Simulation summary

HSE06 predicts that the complex formed by a hafnium substitutional on aluminum and an oxygen-site vacancy (Hf_Al–V_O) in theta-Al2O3 (global-minimum configuration found for each charge state) (remark: the supercell may bias an open shell's anisotropy; not checked against measurements) has a lowest principal value of the force dipole tensor at defect charge q = 0 (positive when it dilates the crystal) of 5.5 eV, a second-largest principal component of the elastic dipole tensor for charge state 0 (positive if the defect expands the lattice) of 7.3 eV and a P_1 in the 0 charge state (elastic dipole principal values ordered P_1 ≥ P_2 ≥ P_3, positive for dilatation of the crystal) of 13.4 eV.

DD-r2SCAN gives the complex formed by an indium substitutional on hafnium and an indium substitutional on hafnium (In_Hf–In_Hf) in monoclinic HfO2 in P21/c (global-minimum configuration found for each charge state) (remark: the pair may not be bound; not checked against measurements) a minimum principal component of the elastic dipole tensor, charge state -2, Fermi level at the valence band maximum (positive for expansion) of 6.2 eV, an intermediate principal value of the force dipole tensor (elastic dipole, positive for dilation of the crystal) in the -2 charge state, E_F at the valence band top of 7.5 eV and a largest principal value of the elastic dipole tensor in charge state -2 with the Fermi level at the VBM (positive for lattice expansion) of 16.5 eV.

r2SCAN gives F on O's site next to Zr on Y's site in cubic Y2O3 in Ia-3 (in its lowest form at each charge) (remark: the supercell may bias an open shell's anisotropy; not checked against measurements) a minimum principal component of the elastic dipole tensor, charge state -1, Fermi level at the valence band maximum (positive for expansion) of 0.4 eV, an intermediate principal value of the force dipole tensor (elastic dipole, positive for dilation of the crystal) in the -1 charge state, E_F at the valence band top of 2.8 eV and a largest principal value of the elastic dipole tensor in charge state -1 with the Fermi level at the VBM (positive for lattice expansion) of 6.8 eV.

r2SCAN predicts that Be on Ga's site next to a vacancy of Ga in wurtzite GaN in P63mc (in its lowest form at each charge) (remark: the pair may not be bound; not checked against measurements) has a minimum principal component of the elastic dipole tensor, charge state -3, Fermi level at the valence band maximum (positive for expansion) of -7.2 eV, an intermediate principal value of the force dipole tensor (elastic dipole, positive for dilation of the crystal) in the -3 charge state, E_F at the valence band top of -5.2 eV and a largest principal value of the elastic dipole tensor in charge state -3 with the Fermi level at the VBM (positive for lattice expansion) of 1.3 eV.

r2SCAN predicts that N on C's site next to Sc on Si's site in 4H-SiC in P63mc (in its lowest form at each charge) (remark: not checked against measurements) has a lowest principal value of the force dipole tensor at defect charge q = 0 (positive when it dilates the crystal) of 3.4 eV, a second-largest principal component of the elastic dipole tensor for charge state 0 (positive if the defect expands the lattice) of 9.2 eV and a P_1 in the 0 charge state (elastic dipole principal values ordered P_1 ≥ P_2 ≥ P_3, positive for dilatation of the crystal) of 14.8 eV.

HSE06 predicts that the complex formed by a carbon substitutional on oxygen and a tungsten substitutional on hafnium (C_O–W_Hf) in Hf1 O4 Zr1 in Pc (ordered alloy, lowest-energy configuration for each charge state) (remark: not checked against measurements) has a minimum principal component of the elastic dipole tensor, charge state -2, Fermi level at the valence band maximum (positive for expansion) of 3.2 eV, an intermediate principal value of the force dipole tensor (elastic dipole, positive for dilation of the crystal) in the -2 charge state, E_F at the valence band top of 10.0 eV and a largest principal value of the elastic dipole tensor in charge state -2 with the Fermi level at the VBM (positive for lattice expansion) of 16.5 eV.